First-principles data

formula	symmetry	theory	lattice parameter along the a axis [Å]	b [Å]	lattice constant c [Å]	ρ [g cm⁻³]	avg. NN distance r_NN [Å]	mean nearest-neighbour (NN) distance of germanium for a coordination number of 6 [Å]
SnGeO4	Immm, #71	DFT (PBE)	6.607	6.616	12.28	6.321	1.950	1.951